Relaxed structures from a DFT study of B on Si's site next to N on Si's site in Si (Fd-3m)

They can include metastable forms and reference structures, such as a clean host or a free molecule. Learned potentials proposed many of the starting structures, and made any amorphous part.

A periodic cell (BNSi214), relaxed in HSE06:
216
Lattice="16.3327 0 0 0 0 16.3327 0 -16.3327 0" pbc="T T T"
Si 0.679 -15.655 0.682
Si 6.106 -15.663 0.676
Si 11.561 -15.653 0.698
Si 3.396 -12.943 0.677
Si 8.842 -12.933 0.685
Si 14.292 -12.922 0.698
Si 0.684 -10.207 0.681
Si 6.124 -10.213 0.675
Si 11.572 -10.203 0.685
Si 3.405 -7.492 0.66
Si 8.852 -7.485 0.675
Si 14.302 -7.467 0.676
Si 0.683 -4.761 0.671
Si 6.131 -4.766 0.66
Si 11.582 -4.757 0.677
Si 3.4 -2.044 0.671
Si 8.846 -2.044 0.681
Si 14.295 -2.039 0.682
Si 4.751 -14.302 2.049
Si 7.482 -11.572 2.045
Si 4.762 -8.855 2.034
Si 10.211 -8.843 2.045
Si 15.656 -8.842 2.046
Si 2.046 -6.134 2.023
Si 7.494 -6.123 2.034
Si 12.941 -6.112 2.049
Si 4.773 -3.407 2.023
Si 15.659 -3.401 2.042
Si 2.04 -0.688 2.042
Si 7.481 -0.684 2.046
Si 10.201 -14.291 2.057
Si 15.654 -14.296 2.051
Si 2.034 -11.599 2.056
Si 12.93 -11.562 2.057
Si 10.238 -3.395 2.056
Si 12.936 -0.682 2.051
Si 3.393 -15.668 3.419
Si 8.852 -15.663 3.421
Si 14.295 -15.656 3.411
Si 0.684 -12.979 3.449
Si 6.124 -12.943 3.403
Si 11.572 -12.933 3.417
Si 3.405 -10.228 3.397
Si 8.852 -10.213 3.403
Si 14.302 -10.212 3.421
Si 0.692 -7.481 3.407
Si 6.136 -7.497 3.391
Si 11.582 -7.485 3.403
Si 3.423 -4.783 3.373
Si 8.868 -4.766 3.397
Si 14.307 -4.753 3.419
Si 0.689 -2.05 3.409
Si 6.12 -2.053 3.408
Si 11.618 -2.045 3.449
Si 4.778 -6.138 4.75
Si 2.07 -3.431 4.735
Si 2.026 -14.376 4.845
Si 7.478 -14.302 4.777
Si 12.937 -14.298 4.777
Si 4.758 -11.593 4.769
Si 10.209 -11.57 4.774
Si 15.654 -11.597 4.789
Si 2.046 -8.865 4.754
Si 7.494 -8.855 4.765
Si 12.941 -8.839 4.777
Si 10.232 -6.119 4.769
Si 15.668 -6.111 4.777
Si 7.504 -3.407 4.754
Si 13.015 -3.387 4.845
Si 4.75 -0.696 4.777
Si 10.236 -0.682 4.789
Si 15.657 -0.685 4.771
Si 6.108 -15.668 6.135
Si 3.391 -12.959 6.136
Si 8.851 -12.943 6.132
Si 0.683 -10.217 6.128
Si 6.131 -10.228 6.122
Si 11.582 -10.212 6.132
Si 3.423 -7.515 6.105
Si 8.867 -7.492 6.122
Si 14.307 -7.469 6.135
Si 0.723 -4.757 6.132
Si 6.154 -4.783 6.105
Si 11.598 -4.752 6.136
Si 3.396 -2.084 6.132
Si 8.856 -2.044 6.128
Si 0.668 -15.786 6.248
Si 11.614 -15.666 6.163
Si 14.305 -12.975 6.163
Si 14.426 -2.029 6.248
Si 4.682 -14.376 7.501
Si 10.22 -14.302 7.493
Si 2.038 -11.582 7.489
Si 7.472 -11.599 7.493
Si 12.941 -11.58 7.493
Si 4.773 -8.865 7.482
Si 10.238 -8.833 7.493
Si 15.659 -8.847 7.487
Si 2.07 -6.153 7.457
Si 7.504 -6.134 7.482
Si 13.015 -6.043 7.501
Si 4.792 -3.431 7.457
Si 10.221 -3.399 7.489
Si 7.486 -0.688 7.487
Si 15.646 -14.355 7.561
Si 16.001 -3.256 7.633
Si 1.895 -1.029 7.633
Si 12.994 -0.674 7.561
N 0.992 -2.353 8.535
Si 8.845 -15.655 8.849
Si 6.078 -12.979 8.843
Si 3.4 -10.217 8.844
Si 8.846 -10.207 8.844
Si 14.295 -10.206 8.849
Si 0.689 -7.479 8.838
Si 6.12 -7.481 8.835
Si 11.618 -7.439 8.843
Si 3.396 -4.757 8.805
Si 8.856 -4.761 8.844
Si 6.118 -2.05 8.838
Si 3.279 -15.786 8.859
Si 0.675 -12.941 8.852
Si 11.571 -12.932 8.853
Si 14.425 -4.64 8.859
Si 11.58 -2.036 8.852
Si 14.361 -15.722 9.02
Si 1.895 -3.256 9.859
Si 1.967 -14.355 10.214
Si 7.476 -14.296 10.206
Si 12.919 -14.28 10.247
Si 4.738 -11.597 10.206
Si 10.206 -11.567 10.214
Si 15.649 -11.571 10.211
Si 2.04 -8.847 10.201
Si 7.481 -8.842 10.204
Si 12.936 -8.837 10.206
Si 4.75 -6.111 10.193
Si 10.236 -6.099 10.206
Si 15.657 -6.117 10.203
Si 7.486 -3.401 10.201
Si 12.994 -3.327 10.214
Si 4.756 -0.685 10.203
Si 10.21 -0.677 10.211
B 15.307 -0.335 10.554
Si 0.668 -4.64 11.435
Si 3.279 -2.029 11.435
Si 0.508 -15.722 11.499
Si 14.361 -1.869 11.499
Si 6.116 -15.656 11.565
Si 11.544 -15.633 11.588
Si 3.364 -12.975 11.555
Si 8.83 -12.922 11.568
Si 14.272 -12.904 11.588
Si 0.679 -10.206 11.565
Si 6.106 -10.212 11.558
Si 11.561 -10.191 11.568
Si 3.393 -7.469 11.553
Si 8.851 -7.467 11.558
Si 14.295 -7.477 11.565
Si 6.108 -4.753 11.553
Si 11.614 -4.725 11.555
Si 8.845 -2.039 11.565
Si 2.026 -6.043 12.845
Si 4.682 -3.387 12.845
Si 4.75 -14.298 12.923
Si 10.182 -14.277 12.944
Si 15.613 -14.28 12.941
Si 2.034 -11.58 12.919
Si 7.47 -11.562 12.93
Si 12.916 -11.543 12.944
Si 4.751 -8.839 12.919
Si 10.201 -8.831 12.93
Si 15.654 -8.837 12.924
Si 7.478 -6.112 12.919
Si 12.937 -6.111 12.923
Si 10.22 -3.395 12.919
Si 15.646 -3.327 12.866
Si 1.967 -0.674 12.866
Si 7.476 -0.682 12.924
Si 12.92 -0.641 12.941
Si 3.364 -15.666 14.246
Si 0.684 -7.439 14.242
Si 14.305 -4.725 14.246
Si 6.078 -2.045 14.242
Si 8.83 -15.653 14.299
Si 14.272 -15.633 14.317
Si 0.674 -12.932 14.289
Si 6.111 -12.933 14.288
Si 11.561 -12.921 14.3
Si 3.396 -10.212 14.278
Si 8.842 -10.203 14.288
Si 14.292 -10.191 14.299
Si 6.124 -7.485 14.278
Si 11.572 -7.471 14.288
Si 3.391 -4.752 14.262
Si 8.851 -4.757 14.278
Si 0.675 -2.036 14.28
Si 11.571 -2.035 14.289
Si 2.034 -14.302 15.641
Si 2.034 -8.833 15.622
Si 7.482 -8.843 15.649
Si 4.758 -6.119 15.628
Si 15.654 -6.099 15.624
Si 2.038 -3.399 15.639
Si 7.472 -3.395 15.622
Si 12.941 -3.395 15.641
Si 4.738 -0.682 15.624
Si 7.47 -14.291 15.659
Si 12.916 -14.277 15.678
Si 4.753 -11.57 15.651
Si 10.201 -11.562 15.659
Si 15.646 -11.567 15.654
Si 12.93 -8.831 15.659
Si 10.209 -6.114 15.651
Si 10.206 -0.674 15.654
Si 15.649 -0.677 15.65

A periodic cell (BNSi214), relaxed in HSE06:
216
Lattice="16.3327 0 0 0 0 16.3327 0 -16.3327 0" pbc="T T T"
Si 14.298 -7.473 0.649
Si 8.86 -2.035 0.649
Si 0.683 -15.65 0.677
Si 11.593 -15.655 0.65
Si 6.126 -15.647 0.681
Si 3.415 -12.917 0.705
Si 8.862 -12.931 0.686
Si 14.297 -12.942 0.667
Si 0.686 -10.207 0.681
Si 6.131 -10.202 0.686
Si 11.578 -10.21 0.678
Si 3.402 -7.471 0.686
Si 8.849 -7.484 0.676
Si 6.123 -4.754 0.678
Si 11.573 -4.76 0.655
Si 0.678 -4.739 0.65
Si 3.391 -2.035 0.667
Si 14.294 -2.039 0.666
Si 10.226 -14.303 2.035
Si 15.653 -14.296 2.041
Si 7.49 -11.573 2.045
Si 12.936 -11.583 2.036
Si 10.208 -8.853 2.035
Si 4.76 -8.843 2.045
Si 15.648 -8.847 2.041
Si 2.03 -6.107 2.035
Si 7.48 -6.125 2.035
Si 12.927 -6.132 2.019
Si 4.75 -3.397 2.036
Si 10.201 -3.406 2.019
Si 15.649 -3.401 2.031
Si 2.037 -0.68 2.041
Si 7.485 -0.685 2.04
Si 12.932 -0.684 2.031
Si 4.77 -14.293 2.057
Si 2.04 -11.562 2.057
Si 3.396 -15.655 3.41
Si 8.851 -15.657 3.406
Si 14.292 -15.661 3.401
Si 0.678 -12.937 3.41
Si 6.131 -12.931 3.417
Si 11.581 -12.942 3.409
Si 3.402 -10.202 3.417
Si 8.849 -10.212 3.404
Si 14.298 -10.239 3.415
Si 0.676 -7.482 3.406
Si 6.12 -7.484 3.404
Si 11.569 -7.495 3.393
Si 3.39 -4.752 3.409
Si 8.838 -4.763 3.393
Si 14.286 -4.774 3.383
Si 0.672 -2.041 3.401
Si 6.094 -2.035 3.415
Si 11.559 -2.047 3.383
Si 12.909 -3.424 4.733
Si 2.037 -14.296 4.771
Si 7.48 -14.303 4.781
Si 12.939 -14.308 4.779
Si 4.76 -11.573 4.776
Si 10.208 -11.583 4.763
Si 15.647 -11.619 4.809
Si 2.03 -8.853 4.781
Si 7.48 -8.853 4.763
Si 12.927 -8.869 4.756
Si 4.749 -6.125 4.763
Si 10.196 -6.137 4.751
Si 15.64 -6.121 4.767
Si 2.025 -3.394 4.779
Si 7.464 -3.406 4.756
Si 4.714 -0.685 4.809
Si 10.212 -0.693 4.767
Si 15.642 -0.69 4.769
Si 0.675 -15.658 6.131
Si 6.095 -15.655 6.149
Si 11.582 -15.669 6.137
Si 3.395 -12.938 6.136
Si 8.854 -12.943 6.136
Si 0.678 -10.238 6.149
Si 6.123 -10.21 6.133
Si 11.573 -10.233 6.128
Si 3.39 -7.479 6.136
Si 8.838 -7.495 6.125
Si 14.286 -7.505 6.114
Si 0.664 -4.751 6.137
Si 6.1 -4.759 6.128
Si 11.554 -4.779 6.109
Si 14.262 -2.071 6.095
Si 8.827 -2.047 6.114
Si 14.306 -13.016 6.204
Si 3.317 -2.027 6.204
Si 4.717 -14.306 7.523
Si 10.224 -14.308 7.494
Si 2.026 -11.615 7.523
Si 7.481 -11.583 7.491
Si 12.94 -11.599 7.496
Si 4.749 -8.852 7.491
Si 10.201 -8.869 7.482
Si 15.649 -8.857 7.487
Si 12.909 -6.155 7.464
Si 2.025 -6.109 7.494
Si 7.464 -6.132 7.482
Si 4.734 -3.392 7.496
Si 10.178 -3.424 7.464
Si 15.609 -3.397 7.491
Si 7.476 -0.684 7.487
Si 12.936 -0.724 7.491
Si 15.664 -14.427 7.608
Si 1.906 -0.669 7.608
Si 8.846 -15.661 8.847
Si 14.294 -10.222 8.849
Si 0.672 -7.487 8.847
Si 11.559 -7.505 8.841
Si 8.827 -4.774 8.841
Si 14.262 -4.793 8.817
Si 11.54 -2.071 8.817
Si 6.111 -2.039 8.849
Si 3.337 -15.647 8.92
Si 0.686 -12.996 8.92
Si 11.649 -13.016 8.861
Si 6.112 -12.942 8.852
Si 3.391 -10.221 8.852
Si 8.86 -10.239 8.853
Si 6.094 -7.473 8.853
Si 3.317 -4.684 8.861
Si 14.437 -16.002 8.992
Si 0.33 -1.896 8.992
N 15.34 -0.993 9.895
Si 13.052 -14.427 10.219
Si 7.486 -14.296 10.208
Si 4.761 -11.572 10.212
Si 10.253 -11.619 10.203
Si 15.656 -11.581 10.212
Si 12.932 -8.857 10.204
Si 2.037 -8.846 10.208
Si 7.485 -8.847 10.203
Si 4.714 -6.079 10.202
Si 10.212 -6.121 10.195
Si 15.642 -6.119 10.198
Si 7.476 -3.401 10.204
Si 12.936 -3.397 10.164
Si 1.906 -3.28 10.219
Si 4.752 -0.676 10.211
Si 10.214 -0.69 10.198
Si 1.971 -14.362 10.379
Si 14.437 -1.896 11.218
Si 6.122 -15.65 11.571
Si 11.576 -15.658 11.563
Si 14.365 -12.996 11.573
Si 3.412 -12.92 11.606
Si 8.855 -12.937 11.566
Si 0.683 -10.211 11.571
Si 6.126 -10.207 11.574
Si 11.594 -10.238 11.566
Si 3.396 -7.478 11.566
Si 8.851 -7.482 11.564
Si 14.292 -7.487 11.56
Si 0.675 -4.757 11.563
Si 11.582 -4.751 11.552
Si 6.095 -4.739 11.566
Si 3.337 -1.968 11.573
Si 8.846 -2.041 11.56
B 1.025 -15.308 11.913
Si 15.664 -3.281 12.794
Si 13.052 -0.669 12.794
Si 15.824 -14.362 12.858
Si 4.788 -14.273 12.947
Si 10.215 -14.296 12.925
Si 7.502 -11.562 12.928
Si 12.968 -11.615 12.914
Si 2.059 -11.545 12.947
Si 10.226 -8.853 12.918
Si 4.77 -8.831 12.928
Si 15.653 -8.846 12.925
Si 2.037 -6.117 12.925
Si 7.48 -6.107 12.918
Si 12.939 -6.109 12.913
Si 4.718 -3.365 12.914
Si 10.224 -3.394 12.913
Si 7.486 -0.68 12.925
Si 1.971 -0.509 12.858
Si 14.365 -15.647 14.225
Si 14.306 -4.684 14.205
Si 0.686 -1.968 14.225
Si 11.649 -2.027 14.205
Si 8.855 -15.655 14.284
Si 3.412 -15.614 14.3
Si 0.718 -12.921 14.3
Si 6.15 -12.917 14.303
Si 11.581 -12.938 14.283
Si 3.415 -10.183 14.303
Si 8.862 -10.202 14.29
Si 14.297 -10.221 14.279
Si 0.678 -7.478 14.284
Si 6.131 -7.471 14.29
Si 11.581 -7.479 14.278
Si 3.395 -4.752 14.283
Si 8.854 -4.752 14.278
Si 6.112 -2.035 14.279
Si 12.968 -14.306 15.605
Si 10.221 -11.573 15.648
Si 15.657 -11.572 15.648
Si 12.936 -8.852 15.637
Si 7.49 -8.843 15.648
Si 4.76 -6.112 15.648
Si 10.208 -6.125 15.637
Si 15.647 -6.079 15.602
Si 2.026 -3.365 15.605
Si 7.481 -3.397 15.637
Si 12.94 -3.392 15.621
Si 4.76 -0.675 15.648
Si 10.253 -0.685 15.602
Si 15.656 -0.676 15.64
Si 2.059 -14.273 15.676
Si 7.502 -14.293 15.658
Si 4.771 -11.562 15.659
Si 2.04 -8.831 15.658
